rhombohedral BiGaO3 (space group No. 148) / r2SCAN / bulk modulus B_0 36 GPa
Nb2V5Cu3 (space group P3m1) / r2SCAN / atomic volume 14 Å3/atom
cubic CoN8Ti7 (space group No. 225) / r2SCAN / bulk modulus B_0 287 GPa
triclinic NiO15Te7 (001) (space group No. 1) / r²SCAN+rVV10 / surface energy σ 0.2 J m⁻²
LaNiInRuO6 (space group C2) / r²SCAN+U / formation energy per atom -2.0 eV per atom
trigonal Al2Ni2Si (space group No. 156) / r2SCAN / density ρ 5.13 g/cm^3 / E_hull (compound itself excluded from the hull) -10 meV/atom / cohesive energy E_c 4.83 eV per atom / density of states at the Fermi level 0.19 per eV per atom
triclinic AlB12La3Mn3Si4Sr (010) (space group No. 1) / r2SCAN / surface energy σ 1.5 J m⁻²
CoGaB (space group Pmma) / r2SCAN / net spin moment 0.0 μB per atom
orthorhombic AsPSrZn2 (space group No. 62) / r2SCAN / calculated minimum direct energy gap 0.83 eV
orthorhombic GeRuTi4 (space group No. 65) / r2SCAN / density ρ 6.47 g/cm^3 / cohesive energy E_c 5.24 eV per atom / density of states at the Fermi level 0.631 per eV per atom
orthorhombic Gd3O4 (space group No. 62) / r²SCAN+rVV10 / atomic volume 14 Å3/atom
tetragonal Mo8O12Sr (110) (space group No. 128) / r2SCAN / surface energy σ 1.0 J m⁻²